Computed values

At the detailed balance with unit sticking on optB88-vdW//rev-vdW-DF2 level, CH2NH surface species on a Ni2Al3(10-11) slab with aluminum termination (remark: the same calculation in rev-vdW-DF2 missed its lab check on binding energies) shows a log10 k_des (s⁻¹) at 200 °C of -10.0, a log10 k_des (s⁻¹) at 300 °C of -5.2 and a log10 k_des (s⁻¹) at 400 °C of -1.8.